First-principles data

crystal & case & theory & remark & Si 2p3/2 core-electron binding energy (CEBE) from the adsorbate-free substrate's vacuum level on a scale anchored to one measured line [eV] & Si 2p3/2 relative binding energy (substrate line set to zero) [eV] \\
\hline
non-crystalline SiO$_{2}$ carrying 4.1 Si-CH$_{3}$ terminations per nm² of surface & surface Si atom (bonded to 3 O, and to O of the adsorbate; 1.1 Å below the adsorbate-free surface's top heavy atom) beside reacted acetylacetone (enol) (turned into C6H11O2 (with CH3 from the slab, on Si)), coverage 0.69 per nm² & PBEsol ΔSCF on r2SCAN+rVV10 geometries & its lab check passed, but had no case like this; one small patch, and a learned potential made the glass; other products may be lower & 107.71 & -0.12 \\
bare Si(100), with buckled dimers (p(2×2)) & surface Si atom (bonded to 3 Si, and to N of the adsorbate; 1.5 Å below the adsorbate-free surface's top heavy atom) beside reacted NF3 (split into N (on Si) and 3 × F (on Si)), coverage 0.85 per nm² & PBEsol ΔSCF on r2SCAN+rVV10 geometries & other products may be lower & 105.03 & 0.68 \\